Calculated properties

When the aqueous cleavage of the Si-Cl bond of Si(SiH3)3-Cl (a cluster model of silicon after a halogen's etch) by water (no further explicit waters, etchant at 1 mol/L, direct path with no adduct) is calculated with ωB97M-V/C-PCM//B3LYP-D4 (remark: this method missed its lab check; the change with temperature is unreliable), the log10 of the Eyring rate per bond in s⁻¹ (80 °C, in pure water) is -3.4 and the log10 of the Eyring rate per bond in s⁻¹ (160 °C, in pure water) is -1.2. We ran RPBE//r²SCAN+rVV10 on the etch step (*O)3Si(CH3) + HF(g) + H2O(g) → (*O)3SiF + CH4(g) + H2O(g) (HF replacing CH3, with H2O as the proton's relay) on α-SiO₂ (cristobalite) (101) with 4.9 surface Si-CH₃ moieties per nm² (cell area 1.63 nm²) (remark: not checked against measurements) and found that its co-adsorption energy of both molecules before reaction (negative if bound) is -0.37 eV, its reaction energy (from the separated reactants to the separated products) is -1.64 eV, its reaction energy (from the separated reactants to the adsorbed products, before desorption) is -1.53 eV and its desorption energy of both gaseous products is -0.11 eV. We ran TASK on an Sb-for-Ge substitution at the (Ge2O)≡Ge• dangling-bond site near HfO₂ on Ge(001) (0.3 Å into the germanium from its lower (001) interface with HfO₂ (interface 2)) (remark: one site in one model; shallow levels aren't counted) and found that its stable charge with the Fermi level at the VBM of Ge is 0.00 e and its stable charge with the Fermi level at the CBM of Ge is -1 e. When an O atom (bonded to 3 In and 1 Ga; 3.56 Å from the defect) at interstitial H (charge +1; as a hydroxyl; nearest metals In at 2.6 Å, In at 2.7 Å, In at 2.7 Å, Ga at 2.8 Å and In at 3.0 Å) in non-crystalline In–Ga–Zn oxide with [In]:[Ga]:[Zn] = 3:2:1 is calculated with HSE06 on r²SCAN geometries (remark: such values missed their lab check; a learned potential made the glass), the quadrupole coupling C_Q of ¹⁷O is -4.11 MHz. When a surface Al atom (bonded to 3 N, and to F of the adsorbate; 4.4 Å below the adsorbate-free surface's top heavy atom) beside reacted CF2 (split into C (on Al and N) and 2 × F (on Al)) on AlN(0001) with 3/4 ML of F (1 ML = one per top-layer Al atom) (at a coverage of 1.00/nm²) is calculated with r²SCAN ΔSCF on r²SCAN+rVV10 geometries (remark: its lab check passed, but had no case like this; the slab has an unscreened polarization field; the slab's own field lowers the top's lines by roughly 0.55 eV against the substrate's; other products may be lower), the core-level Al 2p3/2 binding-energy shift (relative to the substrate's own line) is 0.72 eV and the initial-state part of the Al 2p3/2 shift (relative to the substrate's own line) is 0.53 eV. When the band of the N-H stretch of weakly hydrogen-bonded NH bonded to Hf and Si (one mode per cell) at the reacting site before the step N-Hf(NH2)(NEtMe)2* + NH3 → N-Hf(NH2)2(NEtMe)* + HNEtMe (earlier: Hf(NEtMe)4 binds at N-H and loses NEtMe as HNEtMe, then NH3 replaces the grafted group's NEtMe with NH2, releasing HNEtMe) on β-Si₃N₄(0001) (NH₂: 6.0 nm⁻², NH: 6.0 nm⁻²) (1.5 nm² surface cell) is calculated with r²SCAN+rVV10, the mean length of the stretching bonds is 1.014 Å, the Cartesian force constant between the bond's two atoms (along the bond) is 41.3 eV/Å² and the hydrogen-bond length from H to N is 2.45 Å. When gaseous SiHFBrI (name: bromofluoroiodosilane) is calculated with binary-encounter-Bethe (BEB) theory on G0W0 levels//ωB97X-D3(BJ) (remark: not checked against measurements), the electron energy at the peak of the ionization cross section is 65 eV. When Au on Si's site in zinc-blende SiGe in F-43m (an ordered alloy, charge 0, spin 1/2, about Cs symmetry, nucleus: Si with 4 Ge at 2.38 to 2.41 Å, 2.38 Å from the atom with the most spin, mean of 2 alike) is calculated with hybrid DFT (HSE06) (remark: not the lowest state that a search found; the ground state is unsure; sensitive to the k-mesh; the isotropic part lacks core polarization), the isotropic ²⁹Si hyperfine coupling a is -11.7 MHz and the axial ²⁹Si hyperfine coupling b (A∥ = a + 2b) is -4.37 MHz. We ran harmonic transition-state theory on r²SCAN+rVV10//rev-vdW-DF2 on the reaction H2O* → OH* + H* on Ru(0001) precovered with 6.9 CH3 per nm² (1.02 nm² cell) (remark: the same calculation in rev-vdW-DF2 missed its lab check on clean surfaces' barriers; any barrier to entering the layer is left out) and found that its log10 of the reaction probability per collision from the gas (300 °C, if the layer doesn't block it) is -2.8. We ran HSE06 ΔSCF on r²SCAN+rVV10 geometries on a surface O atom (bonded to H and 3 In; 0.1 Å above the adsorbate-free surface's top heavy atom) beside reacted HF (split into F (on In) and H (on O)) on pristine bixbyite-type In₂O₃(111) (at a coverage of 0.56/nm²) (remark: its lab check passed, but had no case like this; other products may be lower) and found that its core-level O 1s binding energy (from the vacuum level of the adsorbate-free surface, calibrated to one measured line) is 537.06 eV and its core-level O 1s binding-energy shift (relative to the substrate's own line) is 2.16 eV. We ran hybrid DFT (HSE06) on interstitial N inside the layer in free-standing monolayer InSe (remark: not checked against measurements) and found that its formation energy when neutral (from N2 gas) is 2.84 eV. When a Zn atom (bonded to 4 O; 3.15 Å from the defect) at an O vacancy holding one H (charge -1; as H on metal; the missing O was bonded to 1 In, 1 Ga and 1 Zn; nearest metals Zn at 1.5 Å, In at 2.1 Å, Ga at 2.5 Å, Zn at 3.3 Å and Zn at 3.4 Å) in non-crystalline In–Ga–Zn oxide with [In]:[Ga]:[Zn] = 5:1:3 is calculated with DFT (r2SCAN) (remark: not checked against measurements; a learned potential made the glass; it may ionize in a larger cell; metals trap two of the electrons, and in HSE06 such forms are almost never as stable as charge +1; without the cell's charged background, about 0.2 eV higher per unit of positive charge; with the core hole its sign may differ), the initial-state Zn 1s binding-energy shift (relative to its element's mean in the defect-free film) is -0.14 eV and the initial-state Zn 1s binding-energy shift (relative to the same atom without the defect) is -0.25 eV. We ran optB88-vdW//rev-vdW-DF2 on the reaction Ru(EtCp)2* → Ru(cyclo[C(CHCH3)CHCHCHCH])(EtCp)* + H* on Al-terminated RuAl(100) precovered with 13.6 H per nm² (supercell area of 1.61 nm²) (remark: the same calculation in rev-vdW-DF2 missed its lab check on clean surfaces' barriers; it binds differently on the clean surface) and found that its energy of the transition state less that on the clean surface, both relative to the gas is -1.12 eV. When thermal ALD of W on W(110) from WCl5, then H2 (doses: 10 Pa for 2 s then 100 Pa for 10 s, with 5 s purges) is calculated with a mean-field microkinetic model on rev-vdW-DF2 (worse than guessing on published processes) (remark: this model missed its lab check; depends on steps whose barriers are unknown; by-products leave only because the model's crowding weakens their binding; self-limited growth), the net W growth per cycle (400 °C) is 0.77 atoms/nm². We ran HSE06 ΔSCF on r²SCAN+rVV10 geometries on a surface Hf atom (bonded to 6 O, and to O of the adsorbate; 1.9 Å below the adsorbate-free surface's top heavy atom) beside intact adsorbed acetic acid on hydroxylated m-HfO₂(-111) with 2.3 terminal OH, 2.3 bridging OH and 2.3 H₂O per nm² (at a coverage of 0.76/nm²) (remark: its lab check passed, but had no case like this; at best metastable, as a reacted form is lower; less sure for a transition metal in a compound) and found that its core-level Hf 4f7/2 binding-energy shift (relative to the substrate's own line) is 0.40 eV. When antipolar Pbca-HfO₂ with 3.12% O-site vacancies that are not charge-compensated (lattice-matched to the (111) plane of the polar phase at +2% biaxial strain, in its own lowest-energy orientation, Hf₃₂O₆₂ supercell) is calculated with r²SCAN+rVV10, the volume per cation site is 33.62 Å³ and the mean in-plane stress (positive if tensile) is 8.2 GPa.